Calculated properties

We ran r²SCAN on Ti2FeCo3Ge2 (space group No. 224) and found that its cell volume per atom is 12.2 A^3/atom.

We ran HSE on Ca7La16BeSn8O48 (space group No. 146) and found that its calculated E_gap is 5.61 eV.

We ran r²SCAN+rVV10 on LaAuSe (space group No. 194) and found that its enthalpy of formation is -1.48 eV per atom.

We ran r²SCAN on Li2Ni6O7 (space group No. 225) and found that its calculated E_gap is 0.00 eV.

We ran r²SCAN on Mn2FeCo5Sn2(001) (space group No. 139) (slab: large) and found that its adsorption energy E_ads of H at the r2SCAN level is 0.46 eV, its DFT-r2SCAN CO adsorption energy is -0.70 eV and its r2SCAN adsorption energy of H relative to that of CO is 1.16 eV.

We ran r²SCAN on Th2CuAl (space group No. 38) (remark: the magnetic order is undecided) and found that its maximum atomic magnetic moment μ_max is 0.12 μB, its net magnetization is 0.07 T, its magnitude of the spin polarisation P at the Fermi energy is 17 % and its energy of the lowest non-ferromagnetic order relative to the ferromagnetic state is 0.0 meV per magnetic atom.

We ran r²SCAN on Ti8O15 (space group No. 2) (remark: the magnetic order is undecided) and found that its total magnetic moment per atom is 0.04 μB/atom.

When NaGeB3 (space group No. 166) is calculated with r²SCAN+rVV10, the cell volume per atom is 12.2 A^3/atom.

When V2Ni2Pt (space group No. 12) is calculated with r²SCAN, the maximum atomic magnetic moment μ_max is 1.06 μB, the net magnetization is 0.00 T, the magnitude of the spin polarisation P at the Fermi energy is 0.00 % and the energy of the lowest non-ferromagnetic order relative to the ferromagnetic state is -37.4 meV per magnetic atom.

We ran r²SCAN+rVV10 on SrBiO2Cl (space group No. 107) and found that its enthalpy of formation is -2.26 eV per atom.

We ran r²SCAN on PbAl2S3(0001) (space group No. 164) and found that its work function is 6.20 eV.

When TeO3 (space group R-3c) is calculated with r²SCAN, the enthalpy of formation is -0.96 eV per atom. When it is measured, the formation enthalpy is -348 kJ/mol (298 K).